Simulation summary

With r2SCAN+rVV10, we obtain for monoclinic PaI3Cl [No. 12] a heat of formation of -1.35 eV/atom.
With r2SCAN meta-GGA, we obtain for BaSr2CaAu [P4/mmm] a heat of formation of -0.35 eV/atom.